r²SCAN+U predicts that Li2Ni2F9 (space group P1) has a magnetic moment of 0.23 μB per atom.